{"formula": "glassy InGaZnO4", "case": "Zn atom (bonded to 5 O; 3.54 Å from the defect) at an O vacancy holding one H (charge -1; as H on metal; the missing O was bonded to 1 In and 3 Zn; nearest metals In at 1.4 Å, Zn at 2.2 Å, Zn at 2.4 Å, Zn at 3.0 Å and In at 3.2 Å)", "xc": "HSE06 on r2SCAN geometries", "remark": "such values missed their lab check; a learned potential made the glass; metals trap two of the electrons, and in HSE06 such forms are almost never as stable as charge +1; includes a lasting rearrangement of the glass; the sign means little, as η is near 1", "quadrupole coupling C_Q of ⁶⁷Zn [MHz]": 8.0}